First-principles data

With hybrid DFT (HSE06), we obtain for the (010) surface of MnCO3 (P2/c) (14.3 Å film) (remark: not the ground state) an average nearest-neighbour interatomic distance of 1.451 Å, a film thickness (nucleus to nucleus) of 12.94 Å and a shortest nearest-neighbor distance of 1.269 Å.
With HISS, we obtain for a neutral missing aluminum atom (14-fold site) in CoNi2Cu3Al6 (No. 65) (periodic cell with 24 atoms) an electronic density of states near the Fermi level (within about 0.4 eV) of 0.236 states/eV per atom, a spin polarization near the Fermi level of -7.14 %, a net spin magnetisation per cell of 3.042 μB and a largest on-site spin moment of 1.608 μB.
Calculations on ZrRhAs (No. 216) with DFT-PBEsol yield a formation enthalpy of -1.04 eV per atom.
Calculations on a neutral In vacancy in BaAg3In4 (P4/mmm) (32-atom cell, from the pure elements) with DFT (LDA) (remark: doubtful: it includes the strain energy of another functional's geometry) yield a formation enthalpy of 1.61 eV.
With PBEsol+SOC, we obtain for the (001) surface of CoNi2 (Immm) (3.7 Å film) a surface energy per unit area of 2.72 J/m².
Calculations on the IrSiTe(001) surface (No. 14) (11.6 Å thick layer) with DFT (r2SCAN) yield a vacuum work function of 4.66 eV.
With DFT-PBEsol, we obtain for a slab model of the (111) surface of EuPd3 (film thickness ~7 Å) a lattice parameter a of 5.795 Å, an average nearest-neighbour interatomic distance of 2.821 Å and a thickness t measured between outermost atomic centres of 5.203 Å.
With hybrid DFT (HSE06), we obtain for a neutral missing arsenic atom (next to 2 Ga and 2 In) in In2Ga2AlAs5 (No. 119) (supercell size: 30 atoms, reference: pure elements) (remark: doubtful: it includes the strain energy of another functional's geometry) a formation enthalpy of 3.14 eV.
Calculations on the ZnVO3(010) surface (No. 63) (5.1 Å thick layer) with PBEsol+U+SOC yield a CBM depth below vacuum of 4.47 eV.
With DFT (LDA), we obtain for a neutral F interstitial in RbMgIrCl6 (P312) (27-atom cell) a calculated max. energy gap near EF of 1.931 eV and a calculated energy gap between occupied and unoccupied states of 0.000 eV.
With DFT-PBEsol, we obtain for Ba2AuO4 (No. 139) a cell volume per atom of 16.0 Å³ per atom.
With BEEF-vdW, we obtain for the BaGaAlTe4(100) surface (No. 125) (4.2 Å thick layer) an IP of 5.43 eV.
Calculations on KHgS (No. 12) with DFT-PBEsol yield a VRH shear modulus G of 10.55 GPa, a Hill-averaged Young's modulus of 28.36 GPa, a Poisson's ratio (Voigt–Reuss–Hill average) of 0.345, a longitudinal wave velocity of the polycrystalline aggregate of 2.853 km s⁻¹ and a polycrystalline transverse sound velocity of 1.389 km s⁻¹.
Calculations on a neutral O interstitial in NaTi2Cl6 (P-31m) (27-atom cell) with GW (G0W0 from r2SCAN) yield a calculated max. energy gap near EF of 2.361 eV and a calculated energy gap between occupied and unoccupied states of 1.577 eV.
Calculations on nickel replacing germanium in A15 Mo3Ge (substituted fraction x = 1/8) with DFT (LDA) (remark: doubtful: it includes the strain energy of another functional's geometry) yield a substitution energy of 0.47 eV.
With HISS, we obtain for the Ga3BN3P(11-20) surface (No. 156) (4.8 Å thick layer) a calculated minimum vertical band gap of 2.533 eV.
With GAM, we obtain for chromium replacing tungsten in Ta2WMn (No. 225) (doped with 25% chromium) an electronic density of states near the Fermi level (within about 0.4 eV) of 0.750 states/eV per atom.
Calculations on Sr6SSe3Te2 (No. 12) with SevenNet-0 (machine-learned potential) yield a cell volume per atom of 33.0 Å³ per atom.
With HISS, we obtain for a sheet of SrThBr6 (Pmma) (2 layers) a calculated minimum vertical band gap of 4.280 eV and a reciprocal of the direction-averaged inverse hole effective mass of 1.027 m_0.
Calculations on neutral antisite hafnium on the bismuth sublattice in Hf6GaBi2 (No. 189) (periodic cell with 27 atoms) with DFT (r2SCAN) yield a mean radial displacement of the defect's first coordination shell (positive outward) of -0.058 Å and a maximum host-atom displacement of 0.202 Å.
With DFT-PBEsol, we obtain for the (110) surface of Ti4Rh5Al (P4/mmm) (4.1 Å film) an electronic density of states near the Fermi level (within about 0.2 eV) of 0.859 states/eV per atom.
Calculations on the (100) surface of BaMg2AgSi (I4mm) (9.1 Å film) with DFT (LDA) yield an electronic density of states near the Fermi level (within about 0.2 eV) of 0.489 states/eV per atom.
Calculations on Hf2In5 (No. 127) with hybrid DFT (HSE06) (remark: doubtful: it includes the strain energy of another functional's geometry) yield a formation enthalpy of -0.22 eV per atom.
With GAM, we obtain for bismuth replacing sulfur (site 1 of 3) in wurtzite-stannite Cu2ZnGeS4 (substituted fraction x = 1/16) a net spin magnetisation per cell of 1 μB and a largest on-site spin moment of 0.274 μB.
Calculations on the (100) surface of CaAg2GeS4 (I222) (10.2 Å film) with DFT (r2SCAN) yield a calculated band gap of 1.31 eV.
Calculations on the BaCa(100) surface (No. 129) (9.3 Å thick layer) with DFT (LDA) yield an electronic density of states near the Fermi level (within about 0.2 eV) of 1.098 states/eV per atom.
Calculations on neutral antisite nickel on the iron sublattice (next to 4 Fe, 4 Ni and 4 Pd) in Fe3PtPdNi3 (No. 99) (supercell size: 32 atoms, reference: pure elements) with DFT (r2SCAN) yield a formation enthalpy of 0.23 eV.
With optB88-vdW, we obtain for Ge2BiSb3Te8 (Pm) an effective mass of electrons of 0.10 m_0.
Calculations on the ZrPdSb(001) surface (No. 62) (4.0 Å thick layer) with DFT-PBEsol yield an electronic density of states near the Fermi level (within about 0.2 eV) of 1.357 states/eV per atom.
With hybrid DFT (HSE06), we obtain for a neutral La vacancy in LaBiO2Te (I4mm) (25-atom cell) a net spin magnetisation per cell of 1 μB.
With r2SCAN+D3(BJ), we obtain for the Ag2HgGeSe4(100) surface (No. 121) (14.7 Å thick layer) a CBM depth below vacuum of 5.34 eV.
Calculations on RaCoO6At (No. 149) with DFT-PBEsol (remark: without LO-TO splitting) yield an ω_max(Γ) of 631 cm⁻¹.